DFT results

With r2SCAN, we obtain for Bi6O5F8 (space group P21/c) an elongation of the equilibrium shape of 1.017, a flatness of the equilibrium shape of 1.73, a share of the equilibrium shape on its main form of face of 25 %, a mean surface energy of the equilibrium shape of 0.39 J/m² and a formation energy of a 5 nm particle of -2.016 eV per atom. With r²SCAN+rVV10, we obtain for YTiP (space group P4/nmm) an elongation of the equilibrium shape of 1, a flatness of the equilibrium shape of 1.377, a share of the equilibrium shape on its main form of face of 27 %, a mean surface energy of the equilibrium shape of 1.60 J/m², a formation energy of a 5 nm particle of -1.013 eV per atom and a sphericity of the equilibrium shape of 0.94. With r²SCAN+rVV10, we obtain for RbSn3As3 (space group Pnma) an elongation of the equilibrium shape of 1.108, a flatness of the equilibrium shape of 1.66, a share of the equilibrium shape on its main form of face of 29 %, a mean surface energy of the equilibrium shape of 0.51 J/m², a formation energy of a 5 nm particle of -0.201 eV per atom and a sphericity of the equilibrium shape of 0.89. Calculations on Sc5Hf5Si6 (scandium hafnium silicide) (space group #38) with r2SCAN yield an elongation of the equilibrium shape of 1.03, a flatness of the equilibrium shape of 1.078, a mean surface energy of the equilibrium shape of 1.78 J/m², a formation energy of a 5 nm particle of -0.497 eV per atom and a sphericity of the equilibrium shape of 0.95. With r2SCAN, we obtain for Na (space group Im-3m) an elongation of the equilibrium shape of 1, a flatness of the equilibrium shape of 1, a share of the equilibrium shape on its main form of face of 46 %, a mean surface energy of the equilibrium shape of 0.241 J/m², a formation energy of a 5 nm particle of 0.069 eV per atom and a sphericity of the equilibrium shape of 0.97. In experiments on it, the mean surface energy is 0.28 J/m². Calculations on NdBi2O4I (space group #123) with r2SCAN yield an elongation of the equilibrium shape of 1, a flatness of the equilibrium shape of 2.12, a share of the equilibrium shape on its main form of face of 37 %, a mean surface energy of the equilibrium shape of 0.46 J/m², a formation energy of a 5 nm particle of -1.961 eV per atom and a sphericity of the equilibrium shape of 0.85. Calculations on Mn2SiO4 olivine with r²SCAN+U yield an elongation of the equilibrium shape of 1.038, a flatness of the equilibrium shape of 1.27, a share of the equilibrium shape on its main form of face of 20 %, a mean surface energy of the equilibrium shape of 1.06 J/m², a formation energy of a 5 nm particle of -2.431 eV per atom and a sphericity of the equilibrium shape of 0.94. Calculations on BiSc3Te2 (bismuth scandium telluride) (space group #71) with r²SCAN+rVV10 yield an elongation of the equilibrium shape of 1.02, a flatness of the equilibrium shape of 1, a mean surface energy of the equilibrium shape of 0.55 J/m², a formation energy of a 5 nm particle of -1.027 eV per atom and a sphericity of the equilibrium shape of 0.81. With r2SCAN, we obtain for BaZnBe2O4 (barium zinc beryllium oxide) (space group #190) an elongation of the equilibrium shape of 1, a flatness of the equilibrium shape of 1.18, a share of the equilibrium shape on its main form of face of 56 %, a mean surface energy of the equilibrium shape of 0.94 J/m², a formation energy of a 5 nm particle of -2.486 eV per atom and a sphericity of the equilibrium shape of 0.93. With r2SCAN, we obtain for Rb2O2 (rubidium oxide) (space group #71) an elongation of the equilibrium shape of 1.818, a flatness of the equilibrium shape of 1.06, a share of the equilibrium shape on its main form of face of 74 %, a mean surface energy of the equilibrium shape of 0.21 J/m², a formation energy of a 5 nm particle of -1.082 eV per atom and a sphericity of the equilibrium shape of 0.80. With r²SCAN+rVV10, we obtain for Tb5Se4 (terbium selenide) (space group #166) an elongation of the equilibrium shape of 1.11, a flatness of the equilibrium shape of 1, a mean surface energy of the equilibrium shape of 0.75 J/m², a formation energy of a 5 nm particle of -1.651 eV per atom and a sphericity of the equilibrium shape of 0.83. With r2SCAN, we obtain for YTh4 intermetallic (space group #71) an elongation of the equilibrium shape of 1.01, a flatness of the equilibrium shape of 1.014, a mean surface energy of the equilibrium shape of 1.09 J/m², a formation energy of a 5 nm particle of 0.321 eV per atom and a sphericity of the equilibrium shape of 0.93. With r²SCAN+rVV10, we obtain for Ag13Ga2 intermetallic (space group #2) an elongation of the equilibrium shape of 1, a flatness of the equilibrium shape of 1.01, a mean surface energy of the equilibrium shape of 1.20 J/m², a formation energy of a 5 nm particle of 0.159 eV per atom and a sphericity of the equilibrium shape of 0.94. With r2SCAN, we obtain for Ni13Ir3 intermetallic (space group #38) an elongation of the equilibrium shape of 1.01, a flatness of the equilibrium shape of 1.01, a mean surface energy of the equilibrium shape of 2.232 J/m², a formation energy of a 5 nm particle of 0.224 eV per atom and a sphericity of the equilibrium shape of 0.93. Calculations on GeSi2O6 (space group #15) with r2SCAN yield an elongation of the equilibrium shape of 1.59, a flatness of the equilibrium shape of 1.93, a share of the equilibrium shape on its main form of face of 80 %, a mean surface energy of the equilibrium shape of 0.88 J/m² and a formation energy of a 5 nm particle of -2.449 eV per atom. Calculations on Ti5Sb3 (titanium antimonide) (space group #62) with r²SCAN+rVV10 yield an elongation of the equilibrium shape of 1.13, a flatness of the equilibrium shape of 1.06, a share of the equilibrium shape on its main form of face of 23 %, a mean surface energy of the equilibrium shape of 1.329 J/m² and a formation energy of a 5 nm particle of -0.381 eV per atom. With r²SCAN+rVV10, we obtain for Zr5CuSb3 (zirconium copper antimonide) (space group #193) an elongation of the equilibrium shape of 1.11, a flatness of the equilibrium shape of 1, a share of the equilibrium shape on its main form of face of 53 %, a mean surface energy of the equilibrium shape of 1.59 J/m², a formation energy of a 5 nm particle of -0.540 eV per atom and a sphericity of the equilibrium shape of 0.93. With r²SCAN+rVV10, we obtain for GeAs4Se7 (space group #164) an elongation of the equilibrium shape of 1, a flatness of the equilibrium shape of 1.7, a share of the equilibrium shape on its main form of face of 39 %, a mean surface energy of the equilibrium shape of 0.262 J/m², a formation energy of a 5 nm particle of -0.060 eV per atom and a sphericity of the equilibrium shape of 0.88. Calculations on Mg3In5 (space group I4/mmm) with r²SCAN+rVV10 yield an elongation of the equilibrium shape of 1.04, a flatness of the equilibrium shape of 1, a mean surface energy of the equilibrium shape of 0.64 J/m², a formation energy of a 5 nm particle of 0.022 eV per atom and a sphericity of the equilibrium shape of 0.94. With r²SCAN+rVV10, we obtain for Sc3Te4 (scandium telluride) (space group #166) an elongation of the equilibrium shape of 1, a flatness of the equilibrium shape of 3.45, a share of the equilibrium shape on its main form of face of 63 %, a mean surface energy of the equilibrium shape of 0.31 J/m², a formation energy of a 5 nm particle of -1.258 eV per atom and a sphericity of the equilibrium shape of 0.70. Calculations on GeO2 (space group Ibam) with r2SCAN yield an elongation of the equilibrium shape of 1.27, a flatness of the equilibrium shape of 1.62, a share of the equilibrium shape on its main form of face of 64 %, a mean surface energy of the equilibrium shape of 0.607 J/m², a formation energy of a 5 nm particle of -1.645 eV per atom and a sphericity of the equilibrium shape of 0.79. With r2SCAN, we obtain for InHf3N2 (indium hafnium nitride) (space group #194) an elongation of the equilibrium shape of 1.13, a flatness of the equilibrium shape of 1, a share of the equilibrium shape on its main form of face of 51 %, a mean surface energy of the equilibrium shape of 1.72 J/m², a formation energy of a 5 nm particle of -1.165 eV per atom and a sphericity of the equilibrium shape of 0.94. With r²SCAN+rVV10, we obtain for TaPtTe5 (tantalum platinum telluride) (space group #63) an elongation of the equilibrium shape of 1.02, a flatness of the equilibrium shape of 3.703, a share of the equilibrium shape on its main form of face of 58 %, a mean surface energy of the equilibrium shape of 0.37 J/m², a formation energy of a 5 nm particle of -0.279 eV per atom and a sphericity of the equilibrium shape of 0.71. With r2SCAN, we obtain for Ba2Zr2O5 (barium zirconium oxide) (space group #123) (remark: with most of the surface rearranged) an elongation of the equilibrium shape of 1, a flatness of the equilibrium shape of 1.27, a share of the equilibrium shape on its main form of face of 33 %, a mean surface energy of the equilibrium shape of 1.079 J/m², a formation energy of a 5 nm particle of -3.094 eV per atom and a sphericity of the equilibrium shape of 0.93.